Computed values

hydroxylated monoclinic HfO₂(001) surface bearing 7.6 bridging OH/nm², after 0.9 OH/nm² were substituted by Br, reaction OH(surface) + 1/2 Br2(g) → Br(surface) + 1/2 O2(g) + 1/2 H2(g), cell area 1.05 nm²; rev-vdW-DF2//r2SCAN+rVV10 (remark: not checked against measurements); mean ΔE_rxn from zero up to this coverage 1.93 eV
the reaction SiH3OC(CF3)(CHC(CF3)(O))* → SiH2OC(CF3)(CHC(CF3)(O))* + H* on Ir(211); r2SCAN+rVV10//rev-vdW-DF2 (remark: not checked against measurements; a pose with a barely broken bond is lower); ΔE_r (each adsorbed species calculated separately) -2.02 eV
copper (Cu) (space group Fm3̄m), substitutional iron impurity (FeCu); GGA-PBEsol; Fe defect site moment along the supercell's total magnetic moment 2.59 Bohr magnetons
palladium silicide (Pd₂Si) (space group P6̄2m), bound O–vacancy pair, with the vacancy on the Pd site,, energetically most favorable Pd site, O adjacent to 2 Si; r2SCAN+rVV10 on rescaled r2SCAN geometries (remark: not checked against measurements; the whole cell distorts, so it may depend much on the cell's size); binding energy E_b between the vacancy and the O interstitial (zero-point vibrations omitted, positive if binding is favourable) 1.20 eV; trapping energy of interstitial oxygen at the vacancy (positive if trapping is favourable, including r2SCAN zero-point energy) 1.19 eV
the reaction cyclo[CCH2CH2CH(O)CHCH2CH2CH]* + O* → cyclo[CCH(O)CH2CH2CCHCH2CH2]* + OH* on Rh(111); rev-vdW-DF2 (remark: not checked against measurements); ΔE_r (each adsorbed species calculated separately) -0.12 eV
amorphous In-Zn oxide (In:Zn = 1:1), O atom (neighbours Zn at 1.87 Å (which has 4 O), Zn at 1.91 Å (4 O), In at 2.00 Å (5 O)), defect-free, quenched sample 1; r²SCAN (remark: not checked against measurements; a learned potential made the glass); initial-state contribution to the O 1s binding energy shift from the average over O atoms in the defect-free film -0.35 eV
non-crystalline SiO₂ with 4.1 surface OH groups per square nanometer, reaction O-H* + Ge2H6 → O-GeH2(GeH3)* + H2, 1.45 nm² supercell, gas pressure 10 Pa; transition-state theory on r2SCAN+rVV10 (remark: this method missed its lab check on sticking probabilities; one patch of a glass that a learned potential made; the slab has a lower form); log10 of the net rate per site in s⁻¹ at 150 °C, ignoring competing reactions -14.7; log10 of the net rate per site in s⁻¹ at 250 °C, ignoring competing reactions -11.9; log10 of the net rate per site in s⁻¹ at 350 °C, ignoring competing reactions -10.0; log10 of the net rate per site in s⁻¹ at 450 °C, ignoring competing reactions -8.6
amorphous In-Ga oxide (In:Ga = 1:1), O atom (bonded to 1 In and 2 Ga; 1.61 Å from the defect) at interstitial H (charge -1; as a hydroxyl; nearest metals Ga at 2.4 Å, Ga at 2.5 Å, Ga at 2.5 Å, Ga at 2.8 Å and In at 2.9 Å); r²SCAN (remark: not checked against measurements; a learned potential made the glass; it may ionize in a larger cell; metals trap two of the electrons, and in HSE06 such forms are almost never as stable as charge +1; includes a lasting rearrangement of the glass; without the cell's charged background, about 0.2 eV higher per unit of positive charge; with the core hole its sign may differ); initial-state contribution to the O 1s binding energy shift from the average over O atoms in the defect-free film 0.14 eV; initial-state oxygen 1s core-electron binding energy minus that of the same atom without the defect 0.06 eV